Crystal & Symmetry & Functional & Remark & ΔE_f [eV/atom] \\
\hline
tetragonal CsRbH₂Cl₄ & I422 & HSE06 hybrid DFT & - & -1.34 \\
keithconnite (Pd₂₀Te₇) & - & r2SCAN+D3(BJ)-ATM & - & -0.31 \\
trigonal CsGaBiH & P3m1 & r2SCAN meta-GGA & - & -0.36 \\
In3Al2P3Sb2 & R3m & HSE06 hybrid DFT & doubtful: it includes the strain energy of another functional's geometry & -0.30 \\
AgAuS2 & C2/m & r2SCAN+SOC & doubtful: it includes the strain energy of another functional's geometry & -0.15 \\
Ta5Nb2MoC8 & Pm & HSE06 hybrid DFT & doubtful: it includes the strain energy of another functional's geometry & -0.24 \\
monoclinic ZrTi₅N & Cm & r2SCAN meta-GGA & - & -0.59 \\
tetragonal TiIrO₄ & I4₁md & MS-PBEl & - & -1.75 \\